compound	case	functional	remark	result
Al(N(CH3)2)Cl* → AlCl* + N(CH3)2* on the Al/Ir-terminated IrAl(110) surface	-	harmonic transition-state theory on r2SCAN+rVV10//rev-vdW-DF2	the same calculation in rev-vdW-DF2 missed its lab check on barriers	log10 of the forward rate constant in s⁻¹ at 200 °C 4.6; log10 of the forward rate constant in s⁻¹ at 300 °C 6.0; log10 of the forward rate constant in s⁻¹ at 400 °C 7.0; log10 of the site-normalized backward rate constant in s⁻¹ at unit coverages, 300 °C 9.7
gaseous IrClBr⁻	triplet, anion of: bromochloroiridium	ωB97X-D3(BJ)	-	vibrational zero-point energy 0.045 eV
interstitial boron at the coincidence interface joining the (110) face of tetragonal MoSi2 to the tantalum-terminated (0001) face of TaN in the WC structure	most favorable segregation site, 1 solute per 0.71 nm², supercell with 4:9 surface cells, rotation angle 0.1°, in-plane strains in TaN of 2.8% and 2.5%	DFT-r2SCAN	an idealized interface, with no sites tried inside the TaN	smallest B-Si spacing around the B solute 1.91 angstrom; smallest B-Ta spacing around the B solute 2.19 angstrom; smallest B-Mo spacing around the B solute 2.39 angstrom; Bader charge on the B solute atom -2.16 e; Voronoi volume of the B solute 9.9 Å3
layer of (100)-oriented o-HfO2 with an amorphous Al2O3 underlayer	O atom (bonded to 4 Al at 1.78 to 2.03 Å; 1.5 Å into the amorphous Al2O3 from the interface) in a stack	DFT-HSE06	one small model of the interface	ground-state IAO charge of O -0.88 e
H–P bond cleavage in adsorbed PH on Rh(111), leaving H* and P*	-	rev-vdW-DF2	the saddle is mainly another motion than the bond's breaking	breaking P-H bond distance at the TS 1.46 angstrom; ν_imag of the transition state (magnitude, slab frozen) 564 cm-1; transition-state net Bader charge of the adsorbate 0.11 e; change in forward activation energy on including zero-point energy -0.04 eV
amorphous Al2O3 with 7.2 OH per nm²	H2 adsorbed on a full inhibitor layer of isopropanol (bound by iPrOH + OH* → C3H7O* + H2O; 3.6 per nm²), 1.11 nm² cell	optB88-vdW//r2SCAN+rVV10	r2SCAN+rVV10 missed its lab check on layers' densities and losses; one patch of a glass that a learned potential made; the slab has a lower form	energy change on adsorption of the intact molecule (negative if bound) -0.13 eV
amorphous In-Ga-Zn oxide (In:Ga:Zn = 1:2:1)	Ga atom (bonded to 5 O; 3.67 Å from the defect) at an O vacancy (charge +2; the missing O was bonded to 1 Ga and 3 Zn; nearest metals Zn at 2.2 Å, Zn at 2.4 Å, Ga at 2.7 Å, Zn at 2.9 Å and In at 3.5 Å)	HSE06 on r2SCAN geometries	such values missed their lab check; a learned potential made the glass	⁷¹Ga quadrupole coupling C_Q (eQV_zz/h) -10.8 MHz
non-polar orthorhombic (Pbcn) Hf0.5Zr0.5O2 with Ti on 37.5% of the cation sites	stress-free, one quasi-random Ti12Hf10Zr10O64 cell	HSE06 on r2SCAN+rVV10 geometries	not checked against measurements	E − E_mono -4.3 meV per formula unit
gas-phase reaction IrCp(C2Me2)(CO) → IrCp(CO) + butyne	C2Me2: 2-butyne, butyne: 2-butyne	r2SCAN-D4//PBE0-D3(BJ)	not checked against measurements; a ground state's spin is unsure	bond dissociation energy at 298 K (as an enthalpy) 236.9 kJ mol⁻¹
gaseous CH2FI⁺	doublet, cation of: fluoroiodomethane	ωB97X-D3(BJ)	-	r(C-H) (center to ligand) 1.094 angstrom; C–F distance 1.320 angstrom; C–I distance 2.197 angstrom; F–C–H angle 113 °; F–C–I angle 110 °; H–C–H angle 114 °
surface decomposition of N(CH3)2* to CH3NCH2* + H* on the Si termination of CoSi2(111)	-	harmonic transition-state theory on rev-vdW-DF2	this method missed its lab check on barriers	log10 of the forward rate constant in s⁻¹ at 200 °C 2.4; log10 of the forward rate constant in s⁻¹ at 300 °C 4.4; log10 of the forward rate constant in s⁻¹ at 400 °C 5.8; log10 of the site-normalized backward rate constant in s⁻¹ at unit coverages, 300 °C 6.0
aniline adsorbed on bare bixbyite Y2O3(111)	not dissociated, surface concentration 0.52E14 cm-2	ωB97M-V//r2SCAN+rVV10	-	adsorption energy, negative when adsorption is favourable -1.88 eV
gas-phase dissociation TaCpCl4 → TaCpCl3 + Cl	-	r2SCAN-D4//ωB97X-D3(BJ)	not checked against measurements	dissociation energy at 0 K 3.40 eV
clean RuAl(110) slab	surface Al atom (bonded to 6 Ru and 2 Al, and to O of the adsorbate; level with the adsorbate-free surface's top heavy atom; one of 3 alike) beside reacted O3 (split into 3 × O (on Al and Ru)), coverage 1.00 × 10¹⁴ cm⁻²	RPBE ΔSCF on r2SCAN+rVV10 geometries	its lab check passed, but had no case like this; other products may be lower	ΔEB(Al 2p3/2) relative to the substrate line 0.30 eV
CHNH2* → NH2* + CH* on Si-terminated IrSi(011) (b < a < c)	-	optB88-vdW//rev-vdW-DF2	not checked against measurements	surface reaction energy ΔE, each adsorbate in its own cell 0.00 eV
amorphous-phase Si4O5N2	one HF molecule, lowest-energy site in one cell, centered 2.6 Å from the nearest atom of the pristine glass, shortest contact H–N 1.62 Å	rev-vdW-DF2 on r2SCAN+rVV10 geometries	not checked against measurements; a learned potential made the glass; for the intact gas, which may also react with the glass	dissolution energy (referenced to the free gas, negative if favorable) -0.46 eV
bare anatase TiO2(101)	reaction Ti* + TaCl5(g) → [1 Ta in Ti's place, with 1 Cl adsorbed]* + TiCl4(g) at a top Ti atom (originally bonded to 5 O), 1.55 nm² cell	HSE06-D3(BJ)//r2SCAN+rVV10	not checked against measurements	ΔE_conv -1.18 eV
O interstitial in amorphous In-Ga-Zn-O (In:Ga:Zn = 3:2:1)	at a site where it rests at charge 0 as a peroxide ion, with O bonded to Ga at 1.89 Å, Ga at 2.06 Å, and O bonded to Ga at 2.08 Å, In at 2.15 Å, In at 2.34 Å, Fermi level at the conduction band minimum, against ½O2	HISS	a learned potential made the glass; not checked against measurements, and a related check on crystals missed; a single hole may be bound too weakly; one site in one model	formation energy at charge -1 0.04 eV
wurtzite-structure ZnO with 50% of its cation sites occupied by Mg	single-domain (0001) epitaxial film, -2% biaxial strain, alloy modeled by one Zn24Mg24O48 SQS	DFT (LDA)	not checked against measurements	elastic modulus C11 218 GPa; elastic modulus C12 132 GPa; elastic modulus C13 115 GPa; elastic modulus C33 237 GPa; elastic modulus C44 38 GPa
rubidium-intercalated graphite (RbC8)	r²SCAN geometry, a < b < c setting	PBEsol + Boltzmann transport with a constant relaxation time	the same calculation in r2SCAN missed its lab check on Hall coefficients for a constant mean free path; so anisotropic that a polycrystal's value can lie far from the mean	ordinary RH at 295 K (H ∥ a, low-field limit, negative if electron-like) -6.25 ×10⁻¹⁰ m³/C; low-field ordinary Hall constant at 295 K for a field applied along the b direction (positive if hole-like) 3.69 ×10⁻¹⁰ m³/C; low-field ordinary Hall coeff. (295 K, B ∥ c, n-type negative) 2.86 ×10⁻¹⁰ m³/C; orientation-averaged normal Hall coefficient at 295 K (low field, negative for n-type conduction) 0.099 ×10⁻¹⁰ m³/C
gas-phase oxidative addition Ru(CH3)Cp(CO) + HI → RuH(CH3)CpI(CO)	-	ωB97M-V//ωB97X-D3(BJ)	this method missed its lab check on transition metals' reaction enthalpies	enthalpy change from reactants to products at 298 K -137.5 kJ mol⁻¹; ΔrG(100 °C, 1 bar) -75.4 kJ mol⁻¹; ΔrG(200 °C, 1 bar) -58.6 kJ mol⁻¹; ΔrG(300 °C, 1 bar) -41.8 kJ mol⁻¹; ΔrG(400 °C, 1 bar) -25.0 kJ mol⁻¹
m-HfO2 (space group P21/c) with substitutional Gd at 12.5% and Ce at 6.25% of cation sites plus charge-compensating vacancies at 3.12% of O sites	no applied stress, one SQS realization with cell contents Hf26Gd4Ce2O62	r2SCAN+rVV10	-	Z*(Gd), mean 3.99 e; Z*(Hf), mean 5.11 e; Z*(Ce), mean 5.29 e; Z*(O), mean -2.57 e
amorphous InGaZnO_x (In/Ga/Zn molar ratio 3/1/1)	In atom (bonded to 6 O at 2.05 to 2.45 Å), undefected host, quenched structure no. 2	DFT-r2SCAN	such values missed their lab check, which had only other elements; a learned potential made the glass	C_Q(¹¹⁵In) 269 MHz; electric-field-gradient (EFG) asymmetry η 0.56
4H-silicon carbide	Cl-vacancy pair (ClC–VC), minimum-energy configuration at every charge state	DFT-r2SCAN	not checked against measurements	Ω_rel for q = +3 with EF at the valence-band maximum 9.6 Å3; relaxation volume for q = +3, EF at the CBM 10.7 Å3; linear strain dependence of the formation energy under in-plane biaxial tension on (001), defect charge +3, Fermi level pinned at the valence band edge -171 meV/%; strain derivative of the defect formation energy for uniaxial stress along [100] (tensile strain positive), charge state +3, EF at the VBM, minimum over defect orientations -99 meV/%; upper limit over orientations of the formation energy vs. tensile strain slope, uniaxial stress along [100], charge +3, Fermi energy at the valence band edge -53 meV/%
silicon (100)-(2×1) surface with one NH2 group and one hydrogen atom per dimer and the groups lined up on one side of the row	band of the wag of NH2 bonded to Hf and Si (one mode per cell) at the reacting site after the step N-H* + HfCl4 → N-HfCl3* + HCl, 1.2 nm² supercell	r2SCAN+rVV10	the product may have lower forms	harmonic vibrational wavenumber ν̃ 944 cm-1; harmonic wavenumber with deuterium substituted for hydrogen 727 cm-1
Ta in place of one Co atom 0.9 Å below the Co/Si-terminated CoSi(100) surface	-	rev-vdW-DF2	this method missed its lab check on pure metals	ΔE_seg (this site minus the equivalent site at 4.3 Å depth) -1.67 eV
InGaZnO4 with an amorphous structure	O atom (bonded to 2 Ga and 1 Zn; 3.06 Å from the defect) at interstitial H (charge -1; as H on metal; nearest metals Ga at 1.7 Å, Zn at 1.7 Å, Ga at 3.0 Å, In at 3.3 Å and Ga at 3.4 Å)	HSE06 on r2SCAN geometries	such values missed their lab check; a learned potential made the glass; the structure isn't a minimum in HSE06; usually not the lowest form at this charge; the sign means little, as η is near 1	¹⁷O quadrupole coupling constant (C_Q) 3.43 MHz
gaseous Ta(NtBu)Br	name: bromo(tert-butylimido)tantalum	PBE0-D3(BJ)//ωB97X-D3(BJ)	not checked against measurements; a ground state's spin is unsure	IP_vert 6.98 eV; adiabatic ionisation energy 6.75 eV; vertical electron affinity (VEA) 1.31 eV; adiabatic electron affinity Eea 1.62 eV
W (110), bare	(cyclopentadienyl)tris(dimethylamido)hafnium adsorbed on a full inhibitor layer of hexafluoroacetylacetone (enol) (bound by Hhfac → C5HO2F6* + ½ H2; 2.0 per nm²), 1.48 nm² surface unit cell, gas-phase pressure of 10 Pa	transition-state theory on rev-vdW-DF2//r2SCAN+rVV10	not checked against measurements; with estimated vibrations	log₁₀ of the equilibrium fractional surface coverage of the undissociated molecule at 250 °C, reactions excluded -8.2
Tc–Tc pair (neutral atoms, isolated)	lowest state identified, atoms colliding head-on, vs. initial relative kinetic energy	scalar-relativistic PBE0	not checked against measurements	minimum interatomic separation R_min in a collision at 1000 eV 0.679 angstrom; minimum interatomic separation R_min in a collision at 3000 eV 0.4811 angstrom
CH3CCHCCH2(a) → CH2CCHCCH2(a) + H(a) on NiAl(110)-Al/Ni	-	RPBE//rev-vdW-DF2	-	activation energy from the adsorbed reactant 0.84 eV
amorphous SiO2 with a surface OH density of 4.1 nm⁻²	etch step (*O)Si(OH)3 + HF(g) → *OH + SiF(OH)3(g) (HF breaking the last Si-O back bond; once the site has reacted with 2 H2O), Si site with initial Si-O bond lengths of 1.61, 1.61, 1.63 and 1.65 Å, cleavage of the 1.63 Å bond, 1.45 nm² surface cell	HSE06-D3(BJ)//r2SCAN+rVV10 with a ωB97M-V cluster correction	not checked against measurements; one patch of a glass that a learned potential made; one site of one small amorphous model; the surface is metastable, as it has a lower form	initial-state adsorption energy Ead (negative for binding) -0.63 eV; ΔE (separated reactants → separated products) 0.31 eV; energy of reaction from infinitely separated reactants to surface-bound products prior to desorption -0.75 eV; desorption energy of the gas-phase product 1.06 eV